Simulation summary

Compound	Space group	Case	Method	Remark	Result
Sr₂SnSe₄	Ama2, no. 40	Bi dopant on a Se site (Bi_{Se}) (4-fold site), sublattice concentration 1/16	r²SCAN	-	total spin moment ms of the cell 1 μ_B; max. atomic spin moment ms 0.348 μ_B
PbBiO₂F	P2₁/m, no. 11	neutral missing F atom (v_{F}), 30-atom supercell, elemental reference states	LDA	doubtful: it includes the strain energy of another functional's geometry	ΔEf 4.59 eV
Sc5ZrIn4	P4/mmm	(110) surface, 9.3 Å film	HSE	-	vacuum work function 3.70 eV
Ta₄GaGeC₂	P6̄m2, no. 187	(112̄0) surface, 4.7 Å thin film	HSE	doubtful: it includes the strain energy of another functional's geometry	γ_surf 2.55 J m-2